crystal & symmetry & case & method & remark & result \\
\hline
orthorhombic thulium orthoferrite & - & (1 2 1) slab, terminated by O over 2 O, O and O & r²SCAN+U & 4f levels left out & occupied surface-state level above the bulk VBM 0.57 eV; tensile surface stress τ averaged over in-plane directions 1.4 N/m \\
rock salt potassium hydride & - & (1 1 0) slab, terminated by KH over KH & DFT-r2SCAN & - & occupied surface-state level above the bulk VBM 0.54 eV; tensile surface stress τ averaged over in-plane directions 0.1 N/m \\
strontium magnesium fluoride & No. 63 & (0 1 0) slab, terminated by 2 F over Sr & DFT-r2SCAN & - & occupied surface-state level above the bulk VBM 0.71 eV; tensile surface stress τ averaged over in-plane directions 0.8 N/m \\
Bi$_{4}$Sr$_{8}$OF$_{2}$ & No. 139 & (1 0 3) slab, terminated by a half-occupied layer of SrO over Sr & r²SCAN+rVV10 & - & occupied surface-state level above the bulk VBM 0.21 eV; E$_{CBM}$ − E$_{SS}$ (lowest unoccupied surface state) 0.44 eV; tensile surface stress τ averaged over in-plane directions 0.1 N/m \\
LiZnPO4·H2O & Pna21 & (110) surface, ending in half a plane of Li2H4 over O & DFT-r2SCAN & - & occupied surface-state level above the bulk VBM 0.35 eV; tensile surface stress τ averaged over in-plane directions 0.0 N/m \\
Ga(SO4)F(1 1 -1) slab & C2/c & outermost layer O, subsurface S, O and 2 O & DFT-r2SCAN & - & occupied surface-state level above the bulk VBM 1.03 eV; tensile surface stress τ averaged over in-plane directions 1.2 N/m \\
Gd$_{4}$GeO$_{8}$ & No. 62 & (0 1 0) slab, terminated by a half-occupied layer of O over a half-occupied layer of Gd, a half-occupied layer of Gd, a half-occupied layer of O and O & DFT-r2SCAN & - & occupied surface-state level above the bulk VBM 0.45 eV; E$_{CBM}$ − E$_{SS}$ (lowest unoccupied surface state) 0.56 eV; tensile surface stress τ averaged over in-plane directions 0.8 N/m \\
iridium tetrafluoride & No. 43 & (0 1 0) slab, terminated by a half-occupied layer of F over a half-occupied layer of F and Ir & DFT-r2SCAN & - & occupied surface-state level above the bulk VBM 0.10 eV; E$_{CBM}$ − E$_{SS}$ (lowest unoccupied surface state) 0.11 eV; tensile surface stress τ averaged over in-plane directions 0.5 N/m \\
scheelite-type barium tungstate & No. 88 & (1 1 0) slab, terminated by O over O & DFT-r2SCAN & - & occupied surface-state level above the bulk VBM 0.58 eV; tensile surface stress τ averaged over in-plane directions 0.7 N/m \\
Rb2MoS4 & Pnma & (101) surface, ending in 2 S over Rb & r²SCAN+rVV10 & - & occupied surface-state level above the bulk VBM 0.38 eV; tensile surface stress τ averaged over in-plane directions 0.1 N/m \\
CrGeSbO$_{6}$ & No. 102 & (1 1 0) slab, terminated by 3 O over Cr$_{2}$Ge$_{2}$Sb$_{2}$O$_{6}$ & r²SCAN+U & - & occupied surface-state level above the bulk VBM 1.00 eV; E$_{CBM}$ − E$_{SS}$ (lowest unoccupied surface state) 0.74 eV; tensile surface stress τ averaged over in-plane directions 0.8 N/m \\
Ba2CuGe2O7 & P-421m & (201) surface, ending in O over O, O, O, Ge, Ge and Ba2O & DFT-r2SCAN & - & occupied surface-state level above the bulk VBM 0.30 eV; E$_{CBM}$ − E$_{SS}$ (lowest unoccupied surface state) 0.38 eV; tensile surface stress τ averaged over in-plane directions 0.5 N/m \\
nickel(II) sulfate & No. 63 & (1 1 0) slab, terminated by a half-occupied layer of Ni over O & r²SCAN+U & - & occupied surface-state level above the bulk VBM 0.50 eV; E$_{CBM}$ − E$_{SS}$ (lowest unoccupied surface state) 0.20 eV; tensile surface stress τ averaged over in-plane directions -2.4 N/m \\
V$_{3}$Ba$_{5}$O$_{12}$F & No. 176 & (10-11) slab, terminated by a half-occupied layer of O over Ba, a half-occupied layer of O and O & DFT-r2SCAN & - & occupied surface-state level above the bulk VBM 0.28 eV; tensile surface stress τ averaged over in-plane directions 0.2 N/m \\
barytocalcite barium calcium carbonate & - & (1 0 0) slab, terminated by O over 2 O & DFT-r2SCAN & - & occupied surface-state level above the bulk VBM 0.25 eV; tensile surface stress τ averaged over in-plane directions 1.0 N/m \\
Ga$_{2}$SrSi$_{2}$O$_{8}$ & No. 14 & (0 1 0) slab, terminated by O (out of 3 O) over GaSiO$_{2}$, 2 O (out of 3 O) and O & DFT-r2SCAN & - & occupied surface-state level above the bulk VBM 0.79 eV; tensile surface stress τ averaged over in-plane directions 1.2 N/m \\
magnesium chromate & No. 63 & (1 1 0) slab, terminated by O over Cr and 2 O & DFT-r2SCAN & - & occupied surface-state level above the bulk VBM 1.06 eV; tensile surface stress τ averaged over in-plane directions 0.2 N/m \\
AlMgF$_{5}$ & No. 71 & (0 1 0) slab, terminated by F over MgAlF$_{3}$ & DFT-r2SCAN & - & occupied surface-state level above the bulk VBM 0.99 eV; tensile surface stress τ averaged over in-plane directions 0.2 N/m \\
Sr2ZnBiN(0 0 1) slab & P21/m & outermost layer Sr, subsurface Bi & r²SCAN+rVV10 & - & occupied surface-state level above the bulk VBM 0.15 eV; tensile surface stress τ averaged over in-plane directions 0.4 N/m \\
MoZrScO$_{6}$ & No. 102 & (1 1 0) slab, terminated by O over 2 O & r²SCAN+U & - & occupied surface-state level above the bulk VBM 0.20 eV; tensile surface stress τ averaged over in-plane directions 0.9 N/m \\
barium trisulfide & No. 113 & (0 0 1) slab, terminated by 2 S over S & r²SCAN+rVV10 & - & occupied surface-state level above the bulk VBM 0.40 eV; tensile surface stress τ averaged over in-plane directions 0.4 N/m \\
MnSrF$_{6}$ & No. 166 & (01-12) slab, terminated by F over 2 F & r²SCAN+U & - & occupied surface-state level above the bulk VBM 0.44 eV; E$_{CBM}$ − E$_{SS}$ (lowest unoccupied surface state) 0.22 eV; tensile surface stress τ averaged over in-plane directions 1.1 N/m \\
As$_{2}$S$_{3}$O$_{12}$ & No. 14 & (0 0 1) slab, terminated by O over 2 O & r²SCAN+rVV10 & - & occupied surface-state level above the bulk VBM 0.22 eV; tensile surface stress τ averaged over in-plane directions 0.0 N/m \\
RhSrF$_{6}$ & No. 2 & (1 -1 0) slab, terminated by F over F and F & DFT-r2SCAN & - & occupied surface-state level above the bulk VBM 0.31 eV; tensile surface stress τ averaged over in-plane directions 0.9 N/m \\
thoria & No. 225 & (1 1 0) slab, terminated by ThO$_{2}$ over ThO$_{2}$ & DFT-r2SCAN & - & occupied surface-state level above the bulk VBM 0.39 eV; E$_{CBM}$ − E$_{SS}$ (lowest unoccupied surface state) 0.82 eV; tensile surface stress τ averaged over in-plane directions 1.4 N/m \\
AgFe(SeO3)2 & Pna21 & (100) surface, ending in O over O, Se, O and Ag & r²SCAN+U & - & occupied surface-state level above the bulk VBM 0.57 eV; tensile surface stress τ averaged over in-plane directions -0.2 N/m \\
BaAu$_{2}$S$_{4}$O$_{16}$ & No. 12 & (1 0 0) slab, terminated by 2 O over S$_{2}$O$_{2}$ & DFT-r2SCAN & - & occupied surface-state level above the bulk VBM 0.38 eV; tensile surface stress τ averaged over in-plane directions -0.1 N/m \\
Na2LiBe2F7 & P-421m & (101) surface, ending in F (out of 3 F) over Na, 2 F (out of 3 F) and Be & DFT-r2SCAN & - & occupied surface-state level above the bulk VBM 0.66 eV; tensile surface stress τ averaged over in-plane directions 0.3 N/m \\
cubic rubidium hexafluorotitanate & - & (1 1 0) slab, terminated by 2 F over Rb$_{2}$TiF$_{2}$ & DFT-r2SCAN & - & occupied surface-state level above the bulk VBM 0.33 eV; tensile surface stress τ averaged over in-plane directions 0.0 N/m \\
KAu(SO4)2 & C2/c & (100) surface, ending in O over S, O and O & DFT-r2SCAN & - & occupied surface-state level above the bulk VBM 0.40 eV; tensile surface stress τ averaged over in-plane directions 0.3 N/m \\
ZnCaSbF & No. 129 & (1 0 1) slab, terminated by Sb over ZnF & DFT-r2SCAN & - & occupied surface-state level above the bulk VBM 0.40 eV; tensile surface stress τ averaged over in-plane directions 0.3 N/m \\
elpasolite YNaRb$_{2}$F$_{6}$ & No. 225 & (1 0 0) slab, terminated by a half-occupied layer of Rb$_{2}$F$_{2}$ over NaYF$_{4}$ & DFT-r2SCAN & - & occupied surface-state level above the bulk VBM 0.19 eV; tensile surface stress τ averaged over in-plane directions 0.4 N/m \\